Calculated properties

Calculations on SiH$_3$CH$_3$* dissociation to SiH$_2$CH$_3$* + H* on the (100) face of Ni-terminated δ-Ni$_2$Si, axes chosen so that b < a < c, carrying 5.7 Cl per nm² (1.05 nm² cell) with optB88-vdW//rev-vdW-DF2 (remark: the same calculation in rev-vdW-DF2 missed its lab check on clean surfaces' barriers; the layer rearranges into a higher form than its reference, and a lower one may exist; the saddle is mainly another motion than the bond's breaking) yield a reverse activation barrier from the separately adsorbed products of 0.56 eV.
Calculations on a Zn atom (bonded to 4 O at 1.88 to 2.09 Å) in a-InGaZnO (In:Ga:Zn = 5:1:6) (defect-free, quenched sample 6) with r2SCAN with semicore states (remark: such values missed their lab check; a learned potential made the glass) yield a quadrupole coupling C_Q of ⁶⁷Zn of -26.9 MHz.